formula, theory, remark, result
fcc Ac(100) on a cubic PbTiO3(100) substrate, r2SCAN+rVV10, this method failed a lab check: work of separation, interface separation energy 3.19 J m-2
cubic La2Hf2O7(110) on a fluorite CaF2(110) substrate, r2SCAN+rVV10, -, interface separation energy 1.10 J m-2; shortest interatomic distance across the interface 2.24 Å; interfacial dipole shift 0.27 eV
monoclinic HfO2(10-1) on a trigonal BaMg2P2(10-11) substrate, r2SCAN+rVV10, -, interface separation energy 1.14 J m-2; shortest interatomic distance across the interface 1.90 Å; interfacial dipole shift 0.06 eV
TaN(10-11) [P-62m] on a cubic PbTe(100) substrate, r2SCAN+rVV10, this method failed a lab check: work of separation, interface separation energy 1.26 J m-2
Pmc21 AlInN2(010) [wurtzite (10-10)] on Fm-3m BaSe(100), r2SCAN+rVV10, -, interface separation energy 0.76 J m-2; shortest interatomic distance across the interface 2.77 Å; interfacial dipole shift 0.94 eV
P42/n Zr3Si(100) on I41/amd TiO2(112), r2SCAN+rVV10, this method failed a lab check: work of separation, interface separation energy 2.23 J m-2
cation-ordered rock-salt Li3NbO4(110) on an orthorhombic LaYO3(100) substrate, r2SCAN+rVV10, -, interface separation energy 1.02 J m-2; shortest interatomic distance across the interface 1.82 Å; interfacial dipole shift -0.32 eV
hexagonal YB2(10-11) on a cubic Ag2O(110) substrate, r2SCAN+rVV10, this method failed a lab check: work of separation, interface separation energy 4.46 J m-2